First-principles data

We ran r2SCAN+rVV10 on Hg4InAsSe4 (R3m) and found that its E$_{f}$ is -0.2 eV per atom. We ran r2SCAN on Co2Ni4B (C2/m) and found that its volume per atom is 10 Å^3/atom.